First-principles data

## cubic Ba4Pd3 (I-43d), Li on the Pd site (LiPd), 1 in 12
PET-OMat-S (machine-learned potential) results
ΔE_sub: 1.43 eV

## orthorhombic TiGeTe4 (Cmc21), Se on the Te site (SeTe) (site 4 of 4), 1 in 24
PET-OMAD-S+D3(BJ) (machine-learned potential) results
ΔE_sub: -0.32 eV

## FeSi-type ruthenium monosilicide (P213), Pt on the Si site (PtSi), 1 in 16
DFT-r2SCAN results
ΔE_sub: 3.00 eV

## trigonal HfPt2S3Se3 (P3m1), Br on the S site (BrS) (site 1 of 3), 1 in 12
HSE06+D3(BJ) results
remark: doubtful: it includes the strain energy of another functional's geometry
ΔE_sub: 1.26 eV

## BaVS2O8 (R-3), Cr substituting for V, 1 in 4
DFT-r2SCAN results
ΔE_sub: 1.24 eV

## tetragonal MgLa2CBi (P4/mmm), In on the Mg site (InMg), 1 in 6
r2SCAN+SOC results
remark: doubtful: it includes the strain energy of another functional's geometry
ΔE_sub: 0.45 eV

## La4Ti3O12 (R-3), Y substituting for La (6-fold site), 1 in 12
r2SCAN+SOC results
remark: doubtful: it includes the strain energy of another functional's geometry
ΔE_sub: 0.19 eV

## tetragonal ScHfIr2 (P4/mmm), Ta on the Sc site (TaSc), 1 in 8
DFT-PBEsol results
ΔE_sub: 1.56 eV

## In2Ga4As3Sb3 (P31m), Si substituting for As, 1 in 9
r2SCAN+SOC results
remark: doubtful: it includes the strain energy of another functional's geometry
ΔE_sub: 1.29 eV

## cubic Co7Cu (Fm-3m), Au on the Cu site (AuCu), 1 in 4
MACE-MPA-0 (machine-learned potential) results
ΔE_sub: 0.52 eV

## Mg2Au3Ag3 (Immm), Ni substituting for Au (14-fold site), 1 in 12
DFT-r2SCAN results
ΔE_sub: 1.13 eV

## Ni2In-type MnCoGe, Au on the Mn site (AuMn), 1 in 12
r2SCAN+rVV10 results
ΔE_sub: 1.60 eV

## rhombohedral cobalt(II) selenide (CoSe) (R3m), P on the Se site (PSe), 1 in 15
DFT-HSE06 results
ΔE_sub: 0.00 eV

## CdI2-type silicon disulfide (P-3m1), Se on the S site (SeS), 1 in 36
HSE06+D3(BJ) results
remark: doubtful: it includes the strain energy of another functional's geometry
ΔE_sub: 0.62 eV

## PdAu2Cu4Sn5 (P3m1), Mn substituting for Cu (site 1 of 4), 1 in 12
r2SCAN+rVV10 results
remark: doubtful: it includes the strain energy of another functional's geometry
ΔE_sub: -0.04 eV

## body-centered cubic vanadium, Sc at a substitutional site (Sc(V)), 1 in 32
PET-OMat-S (machine-learned potential) results
ΔE_sub: 1.46 eV